First-principles data

Formula, Case, Method, Remark, ¹⁷O quadrupolar coupling constant C_Q [MHz], η_Q
melt-quenched amorphous InGaZnO4 (quench rate 3 K/ps), "O atom (bonded to 2 In, 1 Ga and 1 Zn; to 2 In and 1 Ga without the defect; 3.02 Å from the defect) at interstitial H (charge -1; as a hydroxyl; nearest metals Zn at 2.4 Å, Ga at 2.5 Å, In at 2.6 Å, In at 2.7 Å and Zn at 3.0 Å)", r²SCAN, "such values missed their lab check; a learned potential made the glass; it may ionize in a larger cell; metals trap two of the electrons, and in HSE06 such forms are almost never as stable as charge +1; includes a lasting rearrangement of the glass; the sign means little, as η is near 1", 2.20, 0.96